When antipolar orthorhombic (Pbca) Hf0.5Zr0.5O2 with La on 6.25% of the cation sites and compensating vacancies on 1.56% of the O sites (clamped to the polar phase's (001) plane at -3% biaxial strain, in its own lowest orientation, one quasi-random Hf15Zr15La2O63 cell) is calculated with PBEsol (remark: not checked against measurements), the pseudocubic lattice parameter, shortest axis is 4.908 Å, the length of the middle pseudocubic axis is 5.113 Å and the longest pseudocubic lattice constant is 5.311 Å.

When tetragonal (P42/nmc) HfO2 with Sn on 3.12% of the cation sites (stress-free, one quasi-random Hf31SnO64 cell) is calculated with LDA (remark: not checked against measurements), the pseudocubic lattice parameter, shortest axis is 5.005 Å, the length of the middle pseudocubic axis is 5.005 Å and the longest pseudocubic lattice constant is 5.106 Å.

We ran r2SCAN+rVV10 on aluminum-doped HfO₂, antipolar orthorhombic phase (Pbca), 6.25% of cation sites doped, 1.56% of oxygen sites vacant as compensation (in-plane lattice fixed to the polar phase's (111) plane at +1% biaxial strain, most stable orientation of this phase, one Hf₃₀Al₂O₆₃ special quasirandom structure) (remark: not checked against measurements) and found that its pseudocubic lattice parameter, shortest axis is 5.007 Å, its length of the middle pseudocubic axis is 5.036 Å and its longest pseudocubic lattice constant is 5.221 Å.

We ran r2SCAN+rVV10 on oxygen-deficient Hf₀.₅Zr₀.₅O₂ in the antipolar Pbca phase, with 1.56% of oxygen sites empty and no charge compensation (σ = 0, single SQS configuration, Hf₁₆Zr₁₆O₆₃) (remark: not checked against measurements) and found that its pseudocubic lattice parameter, shortest axis is 5.012 Å, its length of the middle pseudocubic axis is 5.056 Å and its longest pseudocubic lattice constant is 5.240 Å.